Simulation summary

Calculations on a (010) slab of AgPtBa<sub>2</sub> (space group Pmn2<sub>1</sub>, orthorhombic) with DFT-r2SCAN yield a work function of 1.9 eV.

Calculations on a (211) slab of TcTa (space group Pm-3m, cubic) with r²SCAN+rVV10 yield a work function of 4.0 eV.